DFT results

Calculations on intermetallic W2FePt9 [No. 123] with DFT (r2SCAN) yield an elastic tensor component C13 of 225.7 GPa, an elastic tensor component C33 of 358.5 GPa, an elastic tensor component C44 of 106.2 GPa, a maximum atom-resolved spin moment of 3.493 μ_B, an isotropic Poisson ratio (VRH) of 0.350 and an isotropic aggregate VP of 4.444 km s⁻¹.
With DFT-PBEsol, we obtain for InAlS3 (indium aluminum sulfide) [No. 161] an elastic tensor component C13 of 51.88 GPa, an elastic tensor component C33 of 137.4 GPa, an elastic tensor component C44 of 34.04 GPa, an isotropic Poisson ratio (VRH) of 0.306, an isotropic aggregate VP of 5.847 km s⁻¹ and a transverse acoustic velocity vT in polycrystalline form of 3.091 km s⁻¹.
Calculations on intermetallic Ta2CrRu [No. 123] with hybrid DFT (HSE06) yield an elastic tensor component C13 of 140.2 GPa, an elastic tensor component C33 of 516.8 GPa, an elastic tensor component C44 of 102.6 GPa, an isotropic Poisson ratio (VRH) of 0.288, an isotropic aggregate VP of 5.567 km s⁻¹ and a transverse acoustic velocity vT in polycrystalline form of 3.037 km s⁻¹.
With DFT (r2SCAN), we obtain for Au2AlGaO4 [R-3m] an elastic tensor component C13 of 108.3 GPa, an elastic tensor component C33 of 490.3 GPa, an elastic tensor component C44 of 31.17 GPa, an isotropic Poisson ratio (VRH) of 0.338, an isotropic aggregate VP of 5.282 km s⁻¹ and a transverse acoustic velocity vT in polycrystalline form of 2.614 km s⁻¹.
With hybrid DFT (HSE06), we obtain for Ca2CN2H2 [No. 164] (fixed Sr2CN2H2 cell) an elastic tensor component C13 of 12.30 GPa, an elastic tensor component C33 of 56.32 GPa, an elastic tensor component C44 of 20.74 GPa, an isotropic Poisson ratio (VRH) of 0.183, an isotropic aggregate VP of 5.383 km s⁻¹ and a transverse acoustic velocity vT in polycrystalline form of 3.353 km s⁻¹.
With vdW-DF-cx, we obtain for intermetallic PtZn3 [No. 139] an elastic tensor component C13 of 115.0 GPa, an elastic tensor component C33 of 226.7 GPa, an elastic tensor component C44 of 85.47 GPa and an isotropic Poisson ratio (VRH) of 0.340.
Calculations on intermetallic LuGa2 [No. 191] with DFT-PBEsol yield an elastic tensor component C13 of 70.10 GPa, an elastic tensor component C33 of 90.87 GPa, an elastic tensor component C44 of 79.88 GPa, an isotropic Poisson ratio (VRH) of 0.248, an isotropic aggregate VP of 4.046 km s⁻¹ and a transverse acoustic velocity vT in polycrystalline form of 2.343 km s⁻¹.
Calculations on PbB2HfO6 [R-3] with DFT-PBEsol yield an elastic tensor component C13 of 83.54 GPa, an elastic tensor component C33 of 109.6 GPa, an elastic tensor component C44 of 36.12 GPa, an isotropic Poisson ratio (VRH) of 0.317, an isotropic aggregate VP of 5.112 km s⁻¹ and a transverse acoustic velocity vT in polycrystalline form of 2.648 km s⁻¹.
With WC, we obtain for CsIn4I5 (cesium indium iodide) [No. 166] an elastic tensor component C13 of 18.43 GPa, an elastic tensor component C33 of 22.49 GPa, an elastic tensor component C44 of 16.15 GPa, an isotropic Poisson ratio (VRH) of 0.343, an isotropic aggregate VP of 2.449 km s⁻¹ and a transverse acoustic velocity vT in polycrystalline form of 1.197 km s⁻¹.
Calculations on ordered Cd0.5Zn0.5Se [No. 123] with DFT-PBEsol yield an elastic tensor component C13 of 50.70 GPa, an elastic tensor component C33 of 125.3 GPa, an elastic tensor component C44 of 29.82 GPa, an isotropic Poisson ratio (VRH) of 0.313, an isotropic aggregate VP of 4.189 km s⁻¹ and a transverse acoustic velocity vT in polycrystalline form of 2.186 km s⁻¹.
With WC, we obtain for AsSeF [No. 186] an elastic tensor component C13 of 17.95 GPa, an elastic tensor component C33 of 26.44 GPa, an elastic tensor component C44 of 8.00 GPa and an isotropic Poisson ratio (VRH) of 0.278.
Calculations on LuAg2 [P6/mmm] with DFT-PBEsol yield an elastic tensor component C13 of 50.36 GPa, an elastic tensor component C33 of 92.73 GPa, an elastic tensor component C44 of 24.34 GPa, an isotropic Poisson ratio (VRH) of 0.364, an isotropic aggregate VP of 3.307 km s⁻¹ and a transverse acoustic velocity vT in polycrystalline form of 1.530 km s⁻¹.